DFT results

crystal  system  functional  remark  result
MgZnO2 in space group Pmc2₁ doped to 2.6×10²¹ cm⁻³ with Nb on the Mg sublattice (12.5% of sites)  ordered alloy, periodic array of neutral dopants, at the undoped r2SCAN lattice, no spin-orbit coupling  HSE06 on r2SCAN geometries  not checked against measurements  electron Fermi energy (EF − Ec) from the unperturbed host band structure at the same carrier concentration 1.589 eV; electronic density of states at EF from the undoped band structure, rigidly filled with the same number of conduction electrons 3.3e+21 per eV per cm³
hydrogen-doped GeO2 in the rutile (P42/mnm) structure (H on 2.08% of O sites, 1.5×10²¹ H atoms per cm³)  periodic array of neutral dopants, at the undoped r2SCAN lattice, no spin-orbit coupling  HSE06 on r2SCAN geometries  not checked against measurements  Fermi level position above the CBM (pristine host, same electron density, compensating jellium) 1.353 eV